{"compound": "BiSbO4", "space_group": "Cmc2_1", "method": "MACE-MPA-0+D3(BJ) (machine-learned potential)", "shear modulus (Hill average) [GPa]": 72.50, "Young's modulus (Hill average) [GPa]": 180.1, "Poisson's ratio (Hill average)": 0.242, "longitudinal speed of sound in a polycrystal [km/s]": 5.116, "transverse speed of sound in a polycrystal [km/s]": 2.985, "elastic Debye temperature [K]": 414.7}
{"compound": "Co2Ag3Al3", "space_group": "P4/mmm", "system": "at 7.5 GPa", "method": "HSE", "net magnetic moment [μB/atom]": 0.33}
{"compound": "CrS", "space_group": "P6_3/mmc", "method": "r²SCAN", "remark": "not the ground state", "net magnetic moment [μB/atom]": 1.99}
{"compound": "Rh2Co", "space_group": "C2/m", "method": "r²SCAN", "density of states within about 0.2 eV of the Fermi level [states/eV per atom]": 1.102, "spin polarisation near the Fermi level [%]": 0.66, "largest spin moment on one atom [μB]": 2.129}
{"compound": "HfNiGa", "space_group": "P-62m", "method": "r²SCAN", "density [g/cm³]": 11.26, "mean distance to the nearest neighbour [Å]": 2.549, "lattice constant a [Å]": 6.810, "lattice constant c [Å]": 3.379, "mean distance from the Hf site to its 13 nearest neighbours [Å]": 2.898}
{"compound": "MnNi7", "space_group": "P-6m2", "method": "r²SCAN", "net magnetic moment [μB/atom]": 1.10}
{"compound": "InB3N2P2", "system": "free-standing 2D crystal", "method": "GGA-PBEsol", "mean in-plane Young's modulus of the sheet [N/m]": 122.0}
{"compound": "Ta5Mo2", "space_group": "C2/m", "method": "MACE-MPA-0 (machine-learned potential)", "bulk modulus [GPa]": 242}
{"compound": "β-O", "space_group": "R-3m", "system": "at 0.5 GPa", "method": "TPSS", "largest spin moment on one atom [μB]": 0.802}
{"compound": "Zn3Hg3Se5Te", "space_group": "C2/m", "method": "r²SCAN", "volume [Å³/atom]": 23.0}
{"compound": "HfTaNbN3", "space_group": "P3m1", "method": "WC", "density of states within about 0.2 eV of the Fermi level [states/eV per atom]": 0.413}
{"compound": "Hf2Zr2NbN5", "space_group": "R-3m", "method": "r²SCAN", "calculated band gap [eV]": 0.00}
{"compound": "AgSb2BiSe6", "system": "sheet", "method": "revTPSS", "remark": "doubtful", "electron affinity [eV]": 4.76}
{"compound": "CdSn5Te6", "space_group": "C2/m", "system": "+3% biaxial strain in the (001) plane, other dimensions held", "method": "r²SCAN", "energy relative to the unstrained cell [meV/atom]": 16.36, "mean in-plane stress, positive in tension [GPa]": 2.638}
{"compound": "Ag7Zn3", "space_group": "C2/m", "system": "-1% biaxial strain in the (001) plane", "method": "GGA-PBEsol", "density of states within about 0.2 eV of the Fermi level [states/eV per atom]": 0.245, "energy relative to the unstrained cell [meV/atom]": 1.321, "mean in-plane stress, positive in tension [GPa]": -1.337}
{"compound": "WMo3Se8", "space_group": "P-6m2", "system": "-1% biaxial strain in the (0001) plane", "method": "HSE06+D3", "strain normal to the (0001) plane [%]": 0.328}
{"compound": "A15 V3Au", "space_group": "Pm-3n", "method": "HSE12", "calculated band gap [eV]": 0.00, "experiment": "band gap = 0 eV (A15, a metal, no gap)"}
{"compound": "Sr2PbO4", "space_group": "I4/mmm", "method": "revTPSS", "hole mass (harmonic mean over directions) [m_e]": 1.428}
{"compound": "Ba2TaO4", "space_group": "I4/mmm", "system": "+1.6% uniaxial strain along [001]", "method": "r2SCAN+rVV10", "volume [Å³/atom]": 16.0}
{"compound": "SrPtSbAs", "space_group": "P2_1/m", "method": "r²SCAN", "density of states within about 0.4 eV of the Fermi level [states/eV per atom]": 0.321}
{"compound": "HfGe3O8", "space_group": "Cc", "method": "r²SCAN", "energy relative to the P2 order [meV/atom]": 7.092}
{"compound": "CrRu2", "space_group": "C2/m", "method": "PET-OMat-S (machine-learned potential)", "remark": "without LO-TO splitting", "highest zone-center phonon frequency [cm-1]": 256}
{"compound": "Ru3Ge", "space_group": "Fm-3m", "method": "MACE-MPA-0 (machine-learned potential)", "volume [Å³/atom]": 14.1}
{"compound": "ZnMoO4", "space_group": "Cmcm", "method": "GGA-PBEsol", "formation energy [eV/atom]": -1.83, "experiment": "ZnMoO4 (P-1): formation enthalpy = -1139.7 kJ/mol"}